Simulation summary

HSE06 ΔSCF on r²SCAN+rVV10 geometries gives a surface Si atom (bonded to 3 N, and to N of the adsorbate; 0.2 Å below the adsorbate-free surface's top heavy atom; one of 3 alike) beside intact adsorbed Hf(NEtMe)4 on bare (0001) β-Si3N4 (surface concentration Γ = 0.67 nm⁻²) (remark: its lab check passed, but had no case like this; the surface is metastable, as it has a lower form; partly dissociated, with a bond stretched by over 18%) a Si 2p3/2 core-level binding energy (CLBE, from the surface's pre-adsorption vacuum level, aligned to one measured peak) of 107.11 eV and a silicon 2p3/2 core-electron binding energy shift (ΔCEBE) from the same level in the substrate of 0.30 eV.